When interstitial oxygen close to the interface of SiO₂ with the (1-100) face of 4H-SiC (in 4H-SiC at 1.8 Å from interface 2, charge-dependent bonding: 1 C + 1 Si (+2), 3 Si (-2)) is calculated with TASK (remark: one site in one model; one charge is only metastable; includes a wider rearrangement of the stack; the defect moves or rebonds away from this site; the same calculation in HSE06 missed its lab check), the E(+2/0) − EV in terms of the 4H-SiC valence band edge is -0.79 eV, the E(+1/0) − EV in terms of the 4H-SiC valence band edge is -0.88 eV, the E(0/-1) − EV in terms of the 4H-SiC valence band edge is 4.68 eV and the E(0/-2) − EV in terms of the 4H-SiC valence band edge is 3.32 eV.